When LiFeO3 (space group R-3) is calculated with LAK, the net magnetization is 0.00 Bohr magnetons per atom.